RaCaPb2F8 in #119 by r2SCAN, of the electrons alone, at long wavelengths -> n 1.653, birefringence 0.013